DFT results

- α-bismuth(I) iodide, Bi-site Sn (site 2 of 4), 6.25% Sn-doped: LDA (remark: doubtful: the moment doesn't fit the electron count, so bands are partly filled on this k-mesh) computed occupied-unoccupied gap 0.000 eV
- In7GaP4As4 in R3m, neutral interstitial P, 48 atoms per supercell: r²SCAN computed occupied-unoccupied gap 0.000 eV
- In4Ga3P6As in R3m, P-site Ge (site 1 of 6), 1 in every 18 substituted: rVV10 computed occupied-unoccupied gap 0.000 eV
- MgBeSi2P4 in I-4, In substituting for Si (site 1 of 2), 1 in 10: HLE16 computed occupied-unoccupied gap 0.000 eV
- Sc2Zn2O5 in P-3m1, neutral Zn vacancy, 36 atoms per supercell: HSE06 (remark: doubtful: the k-mesh, or the interpolation on it, may be too coarse) computed occupied-unoccupied gap 0.120 eV
- Ga7AlSe5S3 in P3m1, Ga-site Ge (site 4 of 7), 1 in every 21 substituted: r2SCAN0 computed occupied-unoccupied gap 0.999 eV, maximum atom-resolved spin moment 0.180 Bohr magnetons
- HgZn3S3Te in Cm, Hg-site Li, 1 in every 4 substituted: PBEsol computed occupied-unoccupied gap 0.000 eV
- SrTa4O11 in P6_322, Ta-site Mo (site 2 of 2), 1 in every 8 substituted: PBEsol computed occupied-unoccupied gap 0.558 eV
- GaAl3As3Sb in P3m1, neutral As vacancy (next to 3 Al and 1 Ga), 32 atoms per supercell: LDA (remark: doubtful: the moment doesn't fit the electron count, so bands are partly filled on this k-mesh) computed occupied-unoccupied gap 0.000 eV
- RbAlPH in P6_3mc, P-site Si, 1 in every 18 substituted: LDA computed occupied-unoccupied gap 0.424 eV
- Cu2HgGeS2Se2 in C2, Se-site Bi, 1 in every 8 substituted: LDA computed occupied-unoccupied gap 0.000 eV
- ZnInPS in R3m, Zn-site Ga, 1 in every 7 substituted: PBEsol computed occupied-unoccupied gap 0.000 eV
- Ti2Sn3S10 in P-3m1, neutral Ti-on-Sn antisite defect (site 2 of 2), 45 atoms per supercell: rev-vdW-DF2 computed occupied-unoccupied gap 0.000 eV
- SrCa2Pt in Pnma, neutral O at an interstitial site, 32 atoms per supercell: PBEsol computed occupied-unoccupied gap 0.000 eV
- orthorhombic copper metagermanate, Ge-site Pb, 1 in every 8 substituted: LDA (remark: not the ground state) computed occupied-unoccupied gap 0.000 eV
- Al6BP7 in R3m, neutral Al vacancy (site 2 of 6), 42 atoms per supercell: PBEsol computed occupied-unoccupied gap 0.000 eV
- Mg3Nb6O11 in P-3m1, Mg-site W (6-fold site), 1 in every 6 substituted: HSE06 computed occupied-unoccupied gap 0.181 eV, net magnetic moment of the simulation cell (spin only) 2 Bohr magnetons, maximum atom-resolved spin moment 1.153 Bohr magnetons
- In7P3As4 in R3, O substituting for P, 1 in 6: optPBE-vdW computed occupied-unoccupied gap 0.000 eV
- cubic CdO2 in Pa-3, N substituting for O, 1 in 16: HSE06 computed occupied-unoccupied gap 1.226 eV, net magnetic moment of the simulation cell (spin only) 1 Bohr magnetons, maximum atom-resolved spin moment 0.428 Bohr magnetons
- SnGe12Si in R3m, neutral Sn-on-Ge antisite defect (site 1 of 12), 42 atoms per supercell: GFN1-xTB (tight binding) computed occupied-unoccupied gap 0.000 eV
- Ga2Al3N5 in R3m, neutral Ga vacancy (site 1 of 2), 40-atom cell: HSE06 computed occupied-unoccupied gap 1.004 eV, net magnetic moment of the simulation cell (spin only) 3 Bohr magnetons, maximum atom-resolved spin moment 0.647 Bohr magnetons
- Cu2CdSiSe2Te2 in C2, Si-site Sb, 1 in every 5 substituted: PBEsol computed occupied-unoccupied gap 0.000 eV
- ZrSn3S7Se in P1: vdW-DF-cx computed occupied-unoccupied gap 0.185 eV
- LiVSe2 in R3m, vanadium-site Fe, 1 in every 7 substituted: r2SCAN+rVV10 computed occupied-unoccupied gap 0.000 eV